First-principles data

According to r2SCAN, a neutral tin-site vacancy in PdSn2Zr6 (P31m) (supercell of 27 atoms) has a mean radial displacement of the defect's first coordination shell (positive outward) of -0.056 Å and a max. displacement of host atoms of 0.119 Å.

At the r2SCAN level, neutral antisite indium on the scandium sublattice (site 1 of 2) in In2N7Sc2Y3 (R3m) (supercell of 42 atoms) shows a mean radial displacement of the defect's first coordination shell (positive outward) of 0.070 Å and a max. displacement of host atoms of 0.072 Å.

At the r2SCAN level, neutral antisite yttrium on the calcium sublattice in AgCaInY (F-43m) (supercell of 32 atoms) shows a mean radial displacement of the defect's first coordination shell (positive outward) of -0.050 Å and a max. displacement of host atoms of 0.076 Å.

According to PBEsol, a neutral nickel-site vacancy (site 2 of 5) in ordered Ni7Ga0.5Al0.5 (P4/mmm) (supercell of 32 atoms) has a mean radial displacement of the defect's first coordination shell (positive outward) of -0.027 Å and a max. displacement of host atoms of 0.037 Å.